DFT results

| Formula | System | Theory | Remark | Result |
|---|---|---|---|---|
| one CO molecule on free-standing monolayer 1H-MoS2 with a hole of one ring (three Mo and three S columns) | - | RPBE-D3(0) on r2SCAN+rVV10 geometries | r2SCAN+rVV10 missed its lab check on the few such cases measured; the empty sheet may be in a higher spin state; the molecule can also react with the sheet | adsorption energy E_ads in the physisorbed state (negative when bound) -0.114 eV |
| atomic P on the Si-terminated hexagonal MoSi2(10-11) surface | phosphorus in the energetically favored site, area density 1.4 nm⁻² | r2SCAN+rVV10 on rescaled rev-vdW-DF2 geometries | the same calculation in rev-vdW-DF2 missed its lab check on pure metals | P adsorbate formation energy relative to PH3(g) less 3/2 H2(g) (negative means exothermic) -1.32 eV |
| B/Rh(110) | boron in the energetically favored site, area density 1.6 nm⁻² | rev-vdW-DF2 | this method missed its lab check on pure metals | B adsorbate formation energy relative to BH3(g) less 3/2 H2(g) (negative means exothermic) -1.82 eV |
| N/Ti(0001) | nitrogen in the energetically favored site, area density 1.9 nm⁻² | r2SCAN+rVV10 on rescaled rev-vdW-DF2 geometries | the same calculation in rev-vdW-DF2 missed its lab check on pure metals; magnetic, but relaxed without spin | N adsorbate formation energy relative to NH3(g) less 3/2 H2(g) (negative means exothermic) -2.41 eV |
| O_ad on CoSi2(110) (mixed Co/Si termination) | oxygen in the energetically favored site, area density 1.2 nm⁻² | r2SCAN+rVV10 on rescaled rev-vdW-DF2 geometries | the same calculation in rev-vdW-DF2 missed its lab check on pure metals | ΔE_O = E(O*) − E(*) − [E(H2O, gas) − E(H2, gas)] -1.30 eV |
| clean GaP(110) | reaction As4(g) → As4* (adsorption of a growth species), 1.25 nm² cell | rev-vdW-DF2//r2SCAN+rVV10 | not checked against measurements | E_ads (negative = bound) -0.70 eV |
| clean adatom-covered Si(111)-(2×2) surface | reaction GaCl(g) → GaCl* (adsorption of a growth species), 1.54 nm² supercell | r2SCAN+rVV10 | not checked against measurements; a bond of the slab itself opens | E_ads (negative for exothermic adsorption) -1.42 eV |
| atomic C on the Si/Ti-terminated Ti5Si3(0001) surface | 2.1 C atoms/nm², most stable site | r2SCAN+rVV10 on rescaled rev-vdW-DF2 geometries | the same calculation in rev-vdW-DF2 missed its lab check on pure metals; the slab may have a lower magnetic state | energy of adsorption per C atom from CH4 gas, releasing 2 H2 to the gas phase (negative for an exothermic reaction) 1.02 eV |
| clean GaAs(111)A-(2×2) surface | reaction InCH3(g) → InCH3* (adsorption of a growth species), 1.66 nm² supercell | rev-vdW-DF2//r2SCAN+rVV10 | not checked against measurements | E_ads (negative for exothermic adsorption) -0.83 eV |
| atomic S on the Ni-terminated δ-Ni2Si(100) surface | axis convention b < a < c, θ(S) = 1.9 nm⁻², most favourable site | RPBE on rescaled rev-vdW-DF2 geometries | the same calculation in rev-vdW-DF2 missed its lab check on pure metals; the clean slab may be magnetic | ΔE_S = E(S*) − E(*) − [E(H2S, gas) − E(H2, gas)] -1.06 eV |
| chemisorbed S on ferromagnetic Ni(100) | sulfur in the energetically favored site, area density 1.8 nm⁻² | r2SCAN+rVV10 on rescaled rev-vdW-DF2 geometries | the same calculation in rev-vdW-DF2 missed its lab check on pure metals | ΔE_S = E(S*) − E(*) − [E(H2S, gas) − E(H2, gas)] -2.93 eV |
| H-covered InN(0001)-2×2 with N adatoms | reaction AlCH3(g) → AlCH3* (adsorption of a growth species), 1.30 nm² cell | HSE06-D3(BJ)//r2SCAN+rVV10 | not checked against measurements; a bond of the slab itself opens | E_ads (negative for exothermic adsorption) -3.62 eV |
| one HF molecule on free-standing graphene with a six-atom hole (one ring) | - | RPBE-D3(0) on r2SCAN+rVV10 geometries | r2SCAN+rVV10 missed its lab check on the few such cases measured; the molecule can also react with the sheet | adsorption energy E_ads in the physisorbed state (negative when bound) -0.230 eV |
| atomic B on the Al-terminated γ-TiAl(110) surface | indices of the four-atom cell, 1.5 B atoms/nm², most stable site | BEEF-vdW on rescaled rev-vdW-DF2 geometries | the same calculation in rev-vdW-DF2 missed its lab check on pure metals | B adsorbate formation energy relative to BH3(g) less 3/2 H2(g) (negative means exothermic) -0.20 eV |
| adsorbate-free InAs(001)-β2(2×4) | reaction As4(g) → As4* (adsorption of a growth species), 2.96 nm² supercell | HSE06-D3(BJ)//r2SCAN+rVV10 | not checked against measurements | E_ads (negative for exothermic adsorption) -1.40 eV |
| F adsorbed on Si-terminated IrSi(011) | axis convention b < a < c, θ(F) = 1.3 nm⁻², most favourable site | r2SCAN+rVV10 on rescaled rev-vdW-DF2 geometries | the same calculation in rev-vdW-DF2 missed its lab check on pure metals | adsorption energy of F referenced to gaseous HF minus ½ H2, negative if exothermic -1.82 eV |
| atomic Si on the N-terminated ε-TaN(10-11) surface | silicon in the energetically favored site, area density 1.2 nm⁻² | BEEF-vdW on rescaled rev-vdW-DF2 geometries | the same calculation in rev-vdW-DF2 missed its lab check on pure metals | E_ads(Si) referenced to Si(s), negative if exothermic -0.31 eV |